Ni1 O6 V2 (Pmma) by r2SCAN+U (remark: the magnetic order is undecided) → magnetic moment 0.22 μB/atom